With r2SCAN+rVV10, we obtain for Cs₂Rb₂BeSb₂ (R-3m) an electrons per atom (filled shells, Sb 5p) of 4.4 and a band centre from the valence band top (filled shells, Sb 5p) of -0.70 eV.
With r2SCAN+U shifted to the HSE06 gap, we obtain for LuNiF₆ (C2/m) an onset of direct absorption at 1 per μm of 3.05 eV, a calculated onset above band gap of 0.28 eV, an onset of direct absorption at 10 per μm of 3.27 eV, a direct absorption at 589 nm of 0.00 per μm and an efficiency of an ideal solar cell 0.5 μm thick by direct absorption of 3.7 %.
With r2SCAN meta-GGA, we obtain for BiCoSe₂ (R-3m) a bulk modulus of 77 GPa.
With r2SCAN+rVV10, we obtain for CuIn₃Se₅ (P1) an energy above hull of 4 meV/atom, a cohesive energy of 3.45 eV/atom and a density of 5.55 g/cm³.
With r2SCAN shifted to the HSE06 gap, we obtain for Li3GdSb2 (P-3m1) a refractive index at long wavelengths of 3.70, an electronic permittivity of 13.7, a refractive index at 589 nm of 3.76, a birefringence at long wavelengths of 0.055, a birefringence at 589 nm of 0.392 and an onset of direct absorption at 1 per μm of 0.96 eV.
With r2SCAN+U, we obtain for Cs₃WCl₂F₆ (C2/m) a mean Bader basin volume (Cs) of 38.8 Å³, a mean Bader basin volume (W) of 9.8 Å³, a mean Bader basin volume (Cl) of 39.2 Å³ and a mean Bader basin volume (F) of 17.6 Å³.
With r2SCAN+rVV10, we obtain for Li₂SrNpCl₈ (P2/m) a magnetisation of 0.11 T.
Calculations on FeRuIr4 (Cmc21) with r2SCAN meta-GGA yield a formation energy of 0.0 eV per atom.
Calculations on Ac₂(CN₂)NCl (Cmmm) with r2SCAN meta-GGA yield an electron mass (along c) of 0.71 m_e, an electron mass (along a) of 0.76 m_e and an electron mass (along b) of 4.8 m_e.
Calculations on Sc₄CuS₂ (Cmcm) with r2SCAN meta-GGA yield a unscreened plasma energy of free electrons of 2.29 eV, a least unscreened plasma energy over polarisations of 1.69 eV, a lowest plasmon of 13.14 eV, a plasmonic quality −ε1/ε2 at 633 nm of 0.09, a sunlight absorbed by an opaque piece of 50 % and a daylight through a 10 nm film of 43 %.
Calculations on Tl₂TiW₃O₁₂ (R-3m) with r2SCAN meta-GGA yield a field gradient Vzz (Tl) of 0.23 ×10²¹ V/m², a field gradient's asymmetry (Tl) of 0.00, a field gradient Vzz (Ti) of -0.75 ×10²¹ V/m², a field gradient's asymmetry (Ti) of 0.00, a quadrupole coupling size (Ti) of 4.47 MHz and a highest NQR line (Ti) of 0.959 MHz.
Measurements on In2O3 (R-3c) find a bulk modulus of 215.1 GPa (hexagonal). With r2SCAN meta-GGA, we obtain for corundum-type In2O3 (R-3c) a gap slope with pressure of 37.2 meV/GPa, a calculated gap slope with log volume of -6.46 eV, a calculated least direct gap slope with log volume of -6.05 eV and a hydrostatic bulk modulus of 173 GPa.
Calculations on Ca₂RuN₂ (C2/m) with r2SCAN meta-GGA yield an electrons per atom (filled shells, Ru 4d) of 6.8, a band centre from the Fermi level (filled shells, Ru 4d) of -3.23 eV, an electrons per atom (filled shells, N 2p) of 4.4 and a band centre from the Fermi level (filled shells, N 2p) of -3.92 eV.
With r2SCAN+rVV10, we obtain for Sr₃BiP (Pm-3m) a nearest neighbours (Sr–P) of 2.86 Å and a nearest neighbours (Sr–Bi) of 4.05 Å.
Calculations on Ti(PO4)F (C2/c) with HSE06 hybrid DFT yield a calculated least direct gap of 4.42 eV and a calculated band gap with spin-orbit coupling of 4.30 eV.
Calculations on ScNi₃Si₂ (P6/mmm) with r2SCAN meta-GGA yield a quadrupole coupling size (Ni) of 3.93 MHz, a highest NQR line (Ni) of 2.15 MHz, a field gradient Vzz (Si) of -4.85 ×10²¹ V/m² and a field gradient's asymmetry (Si) of 0.00.
Calculations on Ir₈Cu (I4/mmm) with r2SCAN meta-GGA yield a mean Bader basin volume (Ir) of 14.5 Å³ and a mean Bader basin volume (Cu) of 9.9 Å³.
Calculations on CaCuGa (C2/m) with r2SCAN meta-GGA yield a unscreened plasma energy of free electrons of 4.28 eV, a least unscreened plasma energy over polarisations of 3.51 eV, a lowest plasmon of 12.60 eV, a plasmonic quality −ε1/ε2 at 633 nm of 0.27, a sunlight absorbed by an opaque piece of 37 % and a daylight through a 10 nm film of 27 %.
Calculations on Ca₂BiO₂(AsO₄) (Cmc2₁) with r2SCAN shifted to the HSE06 gap yield a refractive index at long wavelengths of 1.90, an electronic permittivity of 3.60, a refractive index at 589 nm of 1.94, a birefringence at long wavelengths of 0.084, a birefringence at 589 nm of 0.092 and a Abbe number of 33.
Calculations on NaMgIrH₆ (P-43m) with r2SCAN meta-GGA yield a cohesive energy with spin-orbit coupling of 3.05 eV/atom.
Calculations on UPtGa (P-62m) with r2SCAN meta-GGA yield a resistivity times mean free path along worst axis of 63.8 ×10⁻¹⁶ Ω m².
Calculations on ZnSbF₅ (Cc) with r2SCAN meta-GGA yield a nearest neighbours (Zn–F) of 1.94 Å and a nearest neighbours (Sb–F) of 1.98 Å.
Calculations on Sr5In (Cmmm) with r2SCAN meta-GGA yield a plasma frequency of 1.75 eV, a rms Fermi velocity of 3.28 ×10⁵ m/s, a resistivity times mean free path of 57.7 ×10⁻¹⁶ Ω m², a lowest plasma frequency of 1.59 eV, a highest plasma frequency of 1.93 eV and a resistivity times mean free path along best axis of 44.5 ×10⁻¹⁶ Ω m².
Calculations on SrYAl₄ (F-43m) with r2SCAN meta-GGA yield a formation energy of -0.4 eV per atom.